Sn$_{2}$SiGe$_{7}$C$_{10}$ (#5), [100], [001] shear strain component = +1.5% by PBE+D3(BJ) → theoretical bandgap energy 1.4 eV
YLuO$_{3}$ (#156), +1.2% (0001) biaxial strain by PBE → elastic strain energy 3.199 meV atom⁻¹, average in-plane stress (tensile positive) 3.365 GPa
TiCo$_{2}$Al$_{2}$ (#139), -1% (001) biaxial strain by PET-OMat-S (machine-learned potential) → mean atomic volume 13 Å³/atom
PdNi$_{2}$ (#71) by rSCAN → D(E) averaged from about 0.2 eV below to about 0.2 eV above E$_{F}$ 1.339 states/eV per atom, mean Fermi velocity ⟨v$_{F}$⟩ 2.736 10⁵ m/s, spin polarisation near the Fermi level -79.25 %, maximum atom-resolved spin moment 0.853 μB
Nb$_{3}$Sn (#221), external pressure of 3 GPa by r2SCAN → D(E) averaged from about 0.2 eV below to about 0.2 eV above E$_{F}$ 0.932 states/eV per atom, mean Fermi velocity ⟨v$_{F}$⟩ 3.101 10⁵ m/s
V$_{3}$AgZn$_{8}$ (#123) by r2SCAN → D(E) averaged from about 0.4 eV below to about 0.4 eV above E$_{F}$ 0.447 states/eV per atom, spin polarisation near the Fermi level -49.14 %, maximum atom-resolved spin moment 1.937 μB
NiF$_{2}$ (#136), lattice fixed to that of MnF$_{2}$ by HSE03 → theoretical E$_{g}$ (direct) 5.464 eV, maximum atom-resolved spin moment 1.823 μB [expt.: unstrained NiF2 (rutile, P42/mnm): ordered moment = 2 μB (for Ni)]
A7 Sb by PET-OMat-S (machine-learned potential) → lowest ω$_{opt}$(Γ) (< 0 if imaginary) 114.9 1/cm